Simulation summary

Formula  System  Functional  Remark  Result
sublimation 1/2 Mo2(iPr-amd)2(OAc)2(s) → MoC10H20N2O2(g)  molecular crystal, space group P-1, 1 formula unit per primitive cell  r2SCAN-D4//rev-vdW-DF2  the same calculation in rev-vdW-DF2 missed its lab check on differences between like compounds  ΔE_sub (static, no vibrations) 345.5 kJ mol⁻¹; estimated sublimation enthalpy ΔH_sub at 298 K (static ΔE_sub − 2RT) 340.5 kJ mol⁻¹
amorphous oxide with a metal composition of In:Ga:Zn = 3:1:2  O atom (bonded to 2 In and 1 Ga; 2.59 Å from the defect) at an O vacancy holding one H (charge +1; as H on metal; the missing O was bonded to 2 In, 1 Ga and 1 Zn; nearest metals In at 2.0 Å, In at 2.2 Å, Ga at 2.3 Å, Zn at 2.9 Å and Ga at 3.3 Å)  LAK on r2SCAN geometries  such values missed their lab check; a learned potential made the glass  ¹⁷O NMR quadrupolar coupling parameter C_Q 5.10 MHz
NH2 adsorbate on TiN(111) capped with a saturated NH layer in place of the next N layer  coverage 1.08 per nm², intact  r2SCAN+rVV10  an idealized termination; at best metastable, as a reacted form is lower in r2SCAN+rVV10; a bond of the surface opens  shortest N(adsorbate)-Ti(surface) bond length 1.92 Å; largest change in nitrogen-hydrogen bond length on adsorption -0.015 Å
amorphous oxide with a metal composition of In:Ga:Zn = 2:1:2  In atom (with a share of the trapped electrons; neighbours O at 2.18, 2.21, 2.21, 2.34 and 2.36 Å; nearest metal In at 2.90 Å; 2.64 Å from the defect) at interstitial H (charge -1; as a hydroxyl; nearest metals In at 2.6 Å, In at 2.6 Å, Zn at 2.7 Å, Zn at 2.8 Å and Zn at 3.0 Å)  LAK ΔSCF on r2SCAN geometries  not checked against measurements; a learned potential made the glass; it may ionize in a larger cell; metals trap two of the electrons, and in HSE06 such forms are almost never as stable as charge +1; includes a lasting rearrangement of the glass; without the cell's charged background, about 0.2 eV higher per unit of positive charge  In 3d chemical shift in binding energy, referenced to the average of all In sites in the defect-free film -0.53 eV